Simulation summary

* ZnMg$_{2}$BN$_{3}$ [P6$_{3}$/mmc, no. 194]: GAM elastic Debye temperature 564.0 K
* Ca$_{3}$SeC$_{3}$ [P-6m2, no. 187]: PBEsol elastic Debye temperature 404.4 K
* RuNbSi [P-6m2, no. 187]: PBEsol elastic Debye temperature 457.1 K
* TaScO$_{4}$ [I-4m2, no. 119]: PBEsol elastic Debye temperature 428.0 K
* TaZrLa$_{2}$Ge$_{2}$ [Immm, no. 71]: HSE06 elastic Debye temperature 235.2 K
* BaNa$_{4}$P$_{2}$ [R-3m, no. 166]: PBEsol elastic Debye temperature 296.3 K
* AlAg$_{2}$BS$_{4}$ [I-4, no. 82]: PBEsol elastic Debye temperature 299.1 K
* Pt$_{3}$Se$_{6}$S$_{2}$ [P1, no. 1]: MACE-MPA-0 (machine-learned potential) elastic Debye temperature 246.8 K
* NbTa$_{5}$N$_{6}$ [Imm2, no. 44]: PBEsol elastic Debye temperature 562.2 K
* Lu$_{2}$N [R-3m, no. 166]: PBEsol elastic Debye temperature 277.4 K
* BaMgTe2 [R-3m]: PBEsol elastic Debye temperature 193.1 K
* La3In2 [Immm]: SG4 elastic Debye temperature 190.7 K
* Zn$_{3}$AgRh$_{2}$ [Cmmm, no. 65]: PBEsol elastic Debye temperature 369.4 K
* KScTe$_{2}$ [P-3m1, no. 164]: PBEsol elastic Debye temperature 218.0 K
* AlWMo$_{2}$ [P4/mmm, no. 123]: PBEsol elastic Debye temperature 369.6 K
* AlPS$_{2}$TeSe [P1, no. 1], SL with (m, n) = (1, 1): PET-OMAD-S (machine-learned potential) elastic Debye temperature 204.4 K
* ScTiAuGa [P4mm]: HSE06 elastic Debye temperature 306.4 K
* Ca$_{2}$HFCl$_{2}$ [P-4m2, no. 115]: PBEsol elastic Debye temperature 414.2 K
* Hg$_{2}$Cd$_{3}$Se$_{3}$Te$_{2}$ [Cm, no. 8]: MACE-MPA-0+D3(BJ) (machine-learned potential) elastic Debye temperature 143.4 K
* Rb$_{2}$TeO$_{4}$ [I4/mmm, no. 139]: HSE06 elastic Debye temperature 344.8 K
* Na$_{2}$CsBN$_{2}$ [I4/mmm, no. 139]: PBEsol elastic Debye temperature 313.6 K
* Mg2GeSiAs4 [I-4]: PBEsol elastic Debye temperature 297.7 K
* ordered GaP$_{0.5}$As$_{0.5}$ [P2$_{1}$/m, no. 11]: PET-OMAD-S (machine-learned potential) elastic Debye temperature 330.8 K
* BeNaAs [P4/nmm, no. 129]: PBEsol elastic Debye temperature 391.4 K
* LaBa$_{3}$ [Cmmm, no. 65]: PBEsol elastic Debye temperature 115.7 K
* ordered BaS$_{0.25}$Se$_{0.75}$ [P4/mmm, no. 123]: r2SCAN elastic Debye temperature 223.6 K
* ordered Mg$_{0.5}$Zn$_{0.5}$Lu [P4/mmm, no. 123]: vdW-DF2 elastic Debye temperature 202.4 K
* Ta$_{6}$CN$_{5}$ [Amm2, no. 38]: PBEsol elastic Debye temperature 539.6 K
* Si$_{5}$C$_{3}$Sn$_{2}$ [Imm2, no. 44]: SevenNet-l3i5 (machine-learned potential) elastic Debye temperature 348.6 K
* SnSbAsO$_{6}$ [P312, no. 149]: HSE06 elastic Debye temperature 413.7 K
* RbKTl2Br4 [P2/m]: LDA elastic Debye temperature 132.6 K
* Co$_{2}$Cr [Immm, no. 71]: r2SCAN (remark: doubtful) elastic Debye temperature 478.0 K